PBEsol predicts that SnGeSi2O8 (space group Pmmm) has a cell volume per atom of 9.4 A^3/atom.

LDA predicts that In3GaN4 (space group Cm) has a cell volume per atom of 14.2 A^3/atom.

PBE gives Al5GaAs4Sb2 (space group Cm) a cell volume per atom of 25.6 A^3/atom.

PET-OMat-S (machine-learned potential) gives Al3As2Sb (space group I-4m2) a cell volume per atom of 25.7 A^3/atom.

PBE gives ordered Ga0.5Al0.5N (space group Cm) a cell volume per atom of 11.2 A^3/atom.

MACE-MPA-0 (machine-learned potential) predicts that Sr2AuC (space group Cmcm) has a cell volume per atom of 26.5 A^3/atom.

MACE-MPA-0 (machine-learned potential) predicts that W2Pt3Au3 (space group P4mm) has a cell volume per atom of 16.7 A^3/atom.

PBE+D4 predicts that ordered Al0.5In0.5P (space group P-4m2) has a cell volume per atom of 22.7 A^3/atom.

PBEsol gives Sr3AlN3 (space group P63/m) a cell volume per atom of 18.8 A^3/atom.

PBEsol gives SnPb2GeSi8 (space group Cm) a cell volume per atom of 24.0 A^3/atom.

AM05 predicts that ordered AuZn0.25Cd0.75 (space group R-3m) has a cell volume per atom of 17.4 A^3/atom.

PET-MAD-S 1.6 (machine-learned potential) gives ordered In0.5Sc0.5N (space group Pmmn) a cell volume per atom of 11.9 A^3/atom.